First-principles data

At the r2SCAN+rVV10 level, lanthanum copper chloride (LaCuCl4) (I41/amd) shows an energy above hull of 82 meV/atom, a cohesive energy of 4.31 eV/atom and a density of 3.56 g/cm³.
According to r2SCAN meta-GGA, NdPdCd2 (Cmcm) has a volume of 22.5 Å³/atom.
At the r2SCAN meta-GGA level, barium calcium zirconium oxide (Ba4CaZr5O15) (P4/m) shows a mean Bader charge (Ba) of 1.58 e, a mean Bader charge (Ca) of 1.68 e, a mean Bader charge (Zr) of 2.65 e and a mean Bader charge (O) of -1.41 e.
At the r2SCAN + spin-orbit coupling level, Ba2ZnO3 (C2/c) shows a valence spin splitting of 0.00 meV, a valence spin splitting coefficient α of 0.00 eV Å, a conduction spin splitting of 0.00 meV and a conduction spin splitting coefficient α of 0.00 eV Å.
According to r2SCAN meta-GGA, BaCu6Sn2 (P4/mmm) has an absorption of a small sphere in water (400 to 700 nm) of 23 μm²/μm³ and an absorption of a small sphere in water (700 to 1350 nm) of 5.7 μm²/μm³.
At the r2SCAN meta-GGA level, MgNa2GeS4 (I-4) shows a field gradient Vzz (Mg) of 1.17 ×10²¹ V/m², a field gradient's asymmetry (Mg) of 0.00, a quadrupole coupling size (Mg) of 5.64 MHz, a highest NQR line (Mg) of 1.69 MHz, a field gradient Vzz (Ge) of 2.32 ×10²¹ V/m² and a field gradient's asymmetry (Ge) of 0.00.
At the r2SCAN meta-GGA level, the 119Sn Mössbauer spectrum of La2Rh3SnGe4 (P-4m2) shows an isomer shift against CaSnO3 or SnO2 (Sn) of 1.72 mm/s, a quadrupole splitting (Sn) of 0.91 mm/s, a field gradient Vzz (Sn) of -11.0 ×10²¹ V/m² and a field gradient's asymmetry (Sn) of 0.00.
According to HSE06 hybrid DFT, cesium rubidium bismuth fluoride (Cs2RbBiF6) (Fm-3m) has a calculated least direct gap of 6.29 eV, a calculated band gap with spin-orbit coupling of 5.34 eV and a calculated least direct gap with spin-orbit coupling of 5.36 eV.